{"compound": "ZnSnO2", "space_group": "P4mm", "method": "vdW-DF-cx", "mean electron mass [electron masses]": 0.51}